- first transition state in the aqueous cleavage of the Si-Si bond of SiH-Si under the dimer of a nine-atom cage cut from Si(100) and capped with H (a cluster model of silicon) by HF2⁻, 3 further explicit waters, etchant at 1 mol/L, direct path with no adduct; at this point: Si-F forms and Si-Si breaks: ωB97M-V/SMD//B3LYP-D4 Wiberg bond index (WBI) for the Si-Si bond to the departing group 0.14, IAO charge on the central Si atom 0.68 e, intrinsic atomic orbital (IAO) charge of the departing silicon -0.28 e, Wiberg index for the partially formed Si-F bond 0.56
- solid Ru(C5H4Me)2, molecular solid, P21/c, 4 f.u. per primitive cell, assumed isostructural with the iron analogue: PBE0-D4//rev-vdW-DF2 (remark: the same calculation in rev-vdW-DF2 missed its lab check on differences between like compounds) static sublimation energy without vibrational contributions 83.4 kJ mol⁻¹, subl. enthalpy (298 K) 78.4 kJ mol⁻¹, DFT-D4 dispersion term in the electronic sublimation energy 91.2 kJ mol⁻¹
- Ruddlesden-Popper Sr2HfO4, stress-free, space group P42/ncm, the ideal Ruddlesden-Popper cell's axes a ≤ b: r2SCAN+rVV10 (remark: this method missed its lab check) ω_soft (E ∥ a) 135 cm⁻¹, frequency of the b-polarised soft phonon 135 cm⁻¹, soft phonon frequency for polarization along c 164 cm⁻¹, soft-mode fraction of the ionic dielectric constant along a 0.17, soft-mode fraction of the ionic dielectric constant along b 0.17, Δε_soft/ε_ion along c 0.20
- GaAs (F-43m) at a substitutional S doping level of 3.4×10²⁰ cm⁻³ (As-site dopant fraction x = 1.56%), periodic dopants in charge state q = 0, undoped lattice parameters from r2SCAN, w/o SOC: LAK on r2SCAN geometries (remark: not checked against measurements) electron–dopant scattering potential (rms matrix element × cell volume) for states 0.96 Å⁻¹ apart and 0.43 eV from the band edge 170 eV Å³